Computed values

When shear displacement of 1/2[11̄0] across the (111) slip plane in cubic ruthenium [Fm3̄m] is calculated with RPBE on r²SCAN geometries (remark: not checked against measurements), the unstable stacking fault energy (relaxed only along the normal) is 1097 mJ/m².
We ran r²SCAN on an O atom (bonded to 2 In and 1 Ga; 3.19 Å from the defect) at an O vacancy (charge +2; the missing O was bonded to 2 In, 1 Ga and 1 Zn; nearest metals Zn at 2.2 Å, Ga at 2.4 Å, In at 2.4 Å, In at 2.6 Å and Zn at 3.5 Å) in amorphous oxide with a metal composition of In:Ga:Zn = 2:1:1 (remark: not checked against measurements; a learned potential made the glass; without the cell's charged background, about 0.2 eV higher per unit of positive charge; with the core hole its sign may differ) and found that its initial-state O 1s binding-energy shift (relative to its element's mean in the defect-free film) is -0.38 eV and its initial-state O 1s binding-energy shift (relative to the same atom without the defect) is 0.25 eV.
We ran PBEsol with a finer k-mesh on r²SCAN+rVV10 geometries on a short-circuited Ti(0001)/wurtzite AlN(0001)/Ti(0001) capacitor (8 cation planes thick, hcp Ti strained to fit the film, single domain) (remark: the same calculation in r2SCAN+rVV10 missed its lab check; the electrode is strained by up to 5.9%; an interface reacted; includes any change in the interface's bonding) and found that its change in the electron barrier on polarization switching (pointing away from the electrode minus toward it) is -0.96 eV.
When the reaction C2H3O2* + H2O → AcOH + OH* at a full inhibitor layer of acetic acid (bound by AcOH + OH* → C2H3O2* + H2O; 3.4 per nm²) on OH-terminated a-WO₃ (4.1 OH/nm²) as a model for tungsten native oxide (1.46 nm² cell) is calculated with r²SCAN+rVV10 (remark: this method missed its lab check on layers' densities and losses; a higher saddle may lie on the way; one patch of a glass that a learned potential made), the transition-state energy (relative to the separated reactants) is 0.86 eV.
We ran ωB97M-V//ωB97X-D3(BJ) on gaseous Ta(NEtMe)3 (name: tris(ethylmethylamido)tantalum) and found that its Ta 5d share of the orbital emptied by vertical ionization is 65 %, its Ta 6s share of the orbital emptied by vertical ionization is 31 % and its root-mean-square radius of the orbital emptied by vertical ionization is 1.7 Å.
When gaseous Al(acac) (name: (acetylacetonato)aluminium) is calculated with binary-encounter-Bethe (BEB) theory on Hartree-Fock orbitals with an ωB97M-V threshold (remark: not checked against measurements), the peak total electron-impact ionization cross section is 16.5 Å² and the electron energy at the peak of the ionization cross section is 74 eV.
When gaseous AlBr3(CO) (name: tribromo(carbonyl)aluminium) is calculated with binary-encounter-Bethe (BEB) theory on Hartree-Fock orbitals with an ωB97M-V threshold (remark: not checked against measurements), the peak total electron-impact ionization cross section is 16.3 Å² and the electron energy at the peak of the ionization cross section is 66 eV.
We ran PBEsol + transition-state theory with r²SCAN vibrations on a Si vacancy defect in orthorhombic scandium monosilicide [Cmcm] (remark: the same calculation in r2SCAN missed its lab check on diffusion in compounds; a lower path may exist) and found that its log10 of the defect's own diffusion coefficient in cm²/s at 300 °C (along a) is -35.1.
We ran rev-vdW-DF2 on a single Ge-for-Si substitution in the terminating Si plane of ZrSi₂(021) (axes c < a < b) (remark: this method missed its lab check on pure metals) and found that its substitution energy (Ge taken from solid Ge, Si returned to solid Si) is -0.30 eV and its segregation energy (from the like site 5.6 Å deep, negative if this site is favored) is -0.45 eV.
When F on C's site next to interstitial F in 4H-SiC [P63mc] (4H polytype, charge 0, on the C site with 4 Si at 1.89 Å, atom: Si with 1 F at 1.74 Å and 3 C at 1.83 to 1.85 Å, 1.7 Å from the defect) is calculated with HSE06 ΔSCF on r²SCAN geometries (remark: such values missed their lab check; the frozen core may make Si's shifts 10 to 20% too large; less sure, as charge may have moved towards the hole), the core-level Si 2p binding-energy shift (relative to the same site in the perfect crystal) is 0.38 eV and the core-level Si 2p binding-energy shift (relative to the mean over Si's sites in the perfect crystal) is 0.36 eV.
When Si–N bond rupture upon NH₃ attack on the silicon nitride model compound Si(NHSiH₃)₂F-NHSiH₃ in aqueous media (3 further explicit waters, etchant at 1 mol/L, an alternative to the lowest path found, associative path) is calculated with r²SCAN-D4/SMD//B3LYP-D4 (remark: this method missed its lab check; ωB97M-V's Si-N barriers are far below those from measured etch rates), the Gibbs energy barrier at 25 °C (largest rise from the reactants or any minimum reached first) is 78.3 kJ/mol.
When gaseous Ta(NEt)F3⁻ (doublet, anion of: (ethylimido)trifluorotantalum) is calculated with ωB97X-D3(BJ), the Hirshfeld charge on the Ta atom is 0.50 e, the Hirshfeld charge on the ethylimido ligand is -0.50 e, the least positive Hirshfeld charge on one F atom is -0.35 e, the most positive Hirshfeld charge on one F atom is -0.32 e, the Hirshfeld spin population on the Ta atom is 0.87 and the Hirshfeld spin population on the ethylimido ligand is 0.03.
When the aqueous cleavage of the Al-O bond of AlF2(H2O)-OAl(OH)2(H2O) (a cluster model of Al2O3) by F⁻ (3 further explicit waters, etchant at 1 mol/L, a path on which the metal first binds the new group) is calculated with ωB97M-V/C-PCM//B3LYP-D4 (remark: this method missed its lab check; includes the metal's uptake of water; the metal may hold too few waters; forms with a further bridge, which can be much lower, were left out), the Gibbs energy of the reactant complex relative to the separated reactants (25 °C) is -36.5 kJ/mol, the Gibbs energy of the first transition state relative to the separated reactants (Al-F forms and H transfer, 25 °C) is -5.0 kJ/mol, the Gibbs energy of the intermediate relative to the separated reactants (with the bond whole and a new group other than water on the metal, 25 °C) is -77.8 kJ/mol, the Gibbs energy of the second transition state relative to the separated reactants (Al-O breaks, 25 °C) is -39.2 kJ/mol and the Gibbs energy of the product complex relative to the separated reactants (25 °C) is -51.9 kJ/mol.
When NbPd2 [Immm] (averaged over orientations, single crystal with fully diffuse surfaces) is calculated with PBEsol + a Boltzmann size-effect model (remark: not checked against measurements; its bulk resistivity comes from a calculation that missed its lab check), the thin-film resistivity at 295 K (5 nm thick) is 22.5 μΩ cm, the thin-film resistivity at 295 K (10 nm thick) is 17.5 μΩ cm, the thin-film resistivity at 295 K (20 nm thick) is 14.9 μΩ cm and the thin-film resistivity at 295 K (50 nm thick) is 13.3 μΩ cm.
When one Mg atom on free-standing graphene with a six-atom hole (one ring) whose 6 rim atoms each carry one H is calculated with RPBE on r²SCAN+rVV10 geometries (remark: not checked against measurements), the barrier to pass through the sheet from where it lands is 2.30 eV.
When the reaction O-H* + HfCp2Cl2 → O-Hf(C5H5)2Cl* + HCl (HfCp2Cl2 = dichlorobis(cyclopentadienyl)hafnium) at a full inhibitor layer of acetic acid (bound by AcOH + OH* → C2H3O2* + H2O; 3.4 per nm²) on amorphous SiO2 with 4.1 OH per nm² (1.45 nm² cell) is calculated with r²SCAN+rVV10 (remark: a spectator ligand has slipped on or left its metal; an unconfirmed saddle; one patch of a glass that a learned potential made; the slab has a lower form), the Bader charge of the reacting O atom at the transition state is -1.54 e, the Bader charge of the reacting H atom at the transition state is 0.34 e, the Bader charge of the reacting Hf atom at the transition state is 2.40 e and the Bader charge of the reacting Cl atom at the transition state is -0.34 e.
We ran rev-vdW-DF2 on the reaction NbBr* + H* → Nb* + HBr* on Si-terminated NbSi2(10-12) (remark: this method missed its lab check; only an estimate, as no saddle converged; the top lies below the separated reactants or products) and found that its activation barrier from the separately adsorbed reactants is 2.49 eV.
We ran rev-vdW-DF2 on scission of surface-bound RhCl(CO)₂ into surface-bound RhCl(CO) and CO on Rh(111) predosed with B to 23.8 atoms/nm² (1.01 nm² cell) (remark: the layer has a lower arrangement that the search missed; the barrier may be too high, as the path starts above the reactants' lowest state; the surface itself rearranges; the layer rearranges into a lower form than its reference) and found that its Rh-C distance in the transition state (breaking bond) is 2.66 Å, its magnitude of the transition state's imaginary frequency (rigid slab) is 90 cm-1, its net Bader charge on the adsorbate in the transition state is -0.59 e and its zero-point correction to the forward barrier is 0.01 eV.
When gadolinium-doped zinc blende Al₀.₈₃Sc₀.₁₇N, 12.5 at.% on the cation sublattice (stress-free, one quasi-random Al34Sc8Gd6N48 cell) is calculated with HSE06 on r²SCAN+rVV10 geometries (remark: not checked against measurements), the energy relative to the wurtzite phase is 98.7 meV per formula unit.
We ran r²SCAN+rVV10 on Hf₀.₅Zr₀.₅O₂ (Pca2₁) ((101) film at +3% biaxial strain, one quasi-random Hf16Zr16O64 cell, single domain, axis 1 the long one and 3 along the polarization as counted from fluorite) (remark: not checked against measurements) and found that its elastic constant C44 is 77 GPa, its elastic constant C55 is 39 GPa and its elastic constant C66 is 99 GPa.
When (Ga, Gd)-codoped w-AlN with Ga on 8.33% and Gd on 8.33% of cation sites (stress-free, one quasi-random Al40Ga4Gd4N48 cell) is calculated with r²SCAN, the longitudinal sound speed along c at open circuit is 9.31 km/s.
We ran RPBE on O substituting for Pt in an off-center position in tetragonal diplatinum silicide [I4/mmm] (remark: not checked against measurements) and found that its formation energy relative to that of O's most stable site (extreme Pt-rich limit, where a native defect costs no energy) is 0.00 eV, its formation energy relative to that of O's most stable site (extreme Si-rich limit, where a native defect costs no energy) is 0.00 eV and its formation energy relative to that of O's most stable site (chemical potentials midway between their two extremes) is 0.00 eV.
We ran LAK on r²SCAN geometries on an O atom (bonded to 1 In, 1 Ga and 1 Zn at 1.82 to 2.05 Å) in amorphous In-Ga-Zn oxide (In:Ga:Zn = 2:1:3) (defect-free, quenched sample 1) (remark: such values missed their lab check; a learned potential made the glass) and found that its quadrupole coupling C_Q of ¹⁷O is 4.41 MHz.
When Pt lattice sites left vacant at random in trigonal Al₃Pt₂ [P3̄m1] (6.0 per 100 lattice sites, or 15% of the Pt sites) is calculated with LDA on PBEsol geometries, the density of states at the Fermi level is 0.21 states/(eV atom).